- monoclinic HfO2 (P21/c), Os on Hf's site, net spin 0 μB at charge -2 and 1 μB at charge -3: DFT (r2SCAN) (remark: a lower electronic state was found; one charge is never the lowest (negative U); such energies were too low in their lab check) vertical defect-to-conduction-band transition energy, initial charge -3 2.51 eV